Simulation summary

r²SCAN+rVV10 gives the etch step (*Ge)GeCl3 + HF(g) → *GeH + GeCl3F(g) (HF breaking the last Ge-Ge back bond; once the site has reacted with 2 Cl2) on Cl/Ge(100)-(2×1) with Cl-Ge-Ge-Cl dimers (computational cell spanning 1.28 nm² in the surface plane) (remark: includes the strain of a crowded layer) a zero-point correction to the adsorption energy before reaction of 0.05 eV.